MACE-MPA-0 (machine-learned potential) gives LaZnGe (space group Imma, #74) an energy of formation of -0.61 eV per atom. PET-MAD-S 1.6 (machine-learned potential) gives Cs$_{3}$TaSe$_{2}$Po$_{2}$ (space group Fmm2, #42) an energy of formation of -1.09 eV per atom. r²SCAN predicts that ScAg5 (space group P4/mmm) has an energy of formation of -0.10 eV per atom. PET-OMat-S (machine-learned potential) predicts that Ta$_{2}$Pt (space group I4/mmm, #139) has an energy of formation of -0.44 eV per atom.